rev-vdW-DF2 predicts that adsorbed RhCl(CO) on Rh(211) has a shortest bond from adsorbate Rh to surface Rh of 2.59 Å, a shortest bond from adsorbate C to surface Rh of 2.01 Å, a shortest bond from adsorbate Cl to surface Rh of 2.43 Å, a Rh-C bond length within the adsorbate of 1.98 Å, a C-O bond length within the adsorbate of 1.18 Å and a Rh-Cl bond length within the adsorbate of 2.42 Å.